Calculated properties

| Formula | Space group | Case | Theory | Result |
|---|---|---|---|---|
| Li₂SnGeSe₃S | Cm | -1.6% biaxial strain in the (100) plane | PBEsol | E(ε) − E(0) 2.712 meV/atom; mean in-plane stress σ∥ (positive = tensile) -1.143 GPa |
| KInS₃ | Cmc2₁ | - | BEEF-vdW | calculated min. direct gap 0.974 eV |